crystal & system & method & remark & result \\
\hline
α-cristobalite SiO2(101) with 4.9 single silanols per nm² & band of the bend of OH bonded to Si (the higher in wavenumber of 2 such; one mode per cell) at the reacting site after the step B-O-H* + HfCl4 → B-O-HfCl3* + HCl (earlier: BCl3 binds at O-H and loses Cl as HCl, then H2O replaces the grafted group's Cl with OH, releasing HCl (twice)), 1.6 nm² cell & r2SCAN+rVV10 & such values missed their lab check in r2SCAN+rVV10; the product may have lower forms & ν̃_harm 1057 1/cm; harmonic vibrational frequency upon H-to-D isotopic substitution 784 1/cm \\
a-HfO$_{2}$ (6.7 OH/nm²) & C atom (bonded to 3 H and N; one of 10 alike) of intact adsorbed Ta(NMe2)5, adsorption density 0.84 nm⁻² & PBEsol ΔSCF on r2SCAN+rVV10 geometries & its lab check passed, but had no case like this; one small patch, and a learned potential made the glass; a bond of the surface opens & C 1s binding energy (referenced to the vacuum level of the adsorbate-free surface, calibrated to one measured line) 289.92 eV \\